Simulation summary

| crystal | space group | system | theory | remark | result |
|---|---|---|---|---|---|
| TaNO | C2/m, #12 | - | LDA | doubtful: it includes the strain energy of another functional's geometry | formation energy from the elements -2.4 eV atom⁻¹ |
| GeSi3 | Pmma, #51 | Ga_{Si} defect (site 3 of 3), 1 in 24 | TPSS | doubtful: it includes the strain energy of another functional's geometry | ΔE_sub 0.6 eV |
| As2Se3 | - | 2D slab | PBEsol | - | a-axis length 4.150 Å; b-axis lattice constant 12.01 Å; separation of the outermost nuclei along the surface normal 2.931 Å |
| SnGeBi3SbSe8 | - | 2D slab | LDA | - | formation energy from the elements -0.2 eV atom⁻¹ |